First-principles data

CaLaAuCu (Amm2) (on the lattice of CaLaPdCu) was studied in DFT (PBEsol) (remark: without LO-TO splitting), where its maximum zone-center phonon frequency (no LO-TO splitting) equals 190 cm⁻¹. Within DFT (r2SCAN), rock-salt PbSe (Fm-3m) (-1.2% strain applied along the [111] axis) is found to have a theoretical minimum vertical band gap of 0.642 eV. When unstrained PbSe (rocksalt, Fm-3m) is measured, the smallest direct gap is 0.29 eV (300 K, direct). Within DFT (PBEsol), Rb2ThAu2S4 (C2/m) is found to have an E_f of -1.1 eV/atom. CsScSe2 (R-3m) was studied in LAK, where its effective mass of electrons equals 0.55 mₑ. B6P2AsSb3 (P3m1) was studied in evGW0@r²SCAN, where its theoretical minimum vertical band gap equals 1.475 eV. Within DFT (r2SCAN), Ag2TiCl6 (R-3) (in the Ag2ZrCl6 lattice) is found to have an average nearest-neighbor distance ⟨dNN⟩ of 2.422 Å and an average distance from the Ti site to its 6 nearest neighbors of 2.365 Å. Mg2Be2SSe3 (P3m1) was studied in DFT (r2SCAN), where its V/N equals 21 Å^3/atom. AlB2N3 (Cm) (+1% biaxial strain in the (001) plane) was studied in rev-vdW-DF2, where its energy difference ΔE with respect to the unstrained lattice equals 2.691 meV atom⁻¹ and its direction-averaged in-plane stress σip (positive for tension) equals 5.014 GPa. Within DFT (PBEsol), Ac2YTl3Te6 (C2/m) ((010)-plane biaxial strain: +2%, cell clamped out of plane) is found to have a frequency of the lowest Γ-point optical mode (negative values denote imaginary frequencies) of 24.26 cm⁻¹. AlNbO4 (I41md) was studied in DFT (PBEsol), where its V/N equals 10 Å^3/atom. Within PET-OMAD-S (machine-learned potential), CuAgHgSiTe4 (I-4) is found to have an isotropic aggregate VS of 1.586 km/s and a Debye temperature from elastic wave velocities of 172.6 K. Within hybrid DFT (HSE06), Sn2Ge4SiC (Fmm2) (+1.6% uniaxial strain along [001]) is found to have a V/N of 22 Å^3/atom.